Computed values

CdGa4Sb4S (R3m) by r2SCAN+rVV10 => calculated density 5.44 g cm⁻³, formation energy with respect to competing phases 8 meV per atom, atomization energy per atom 3.09 eV atom⁻¹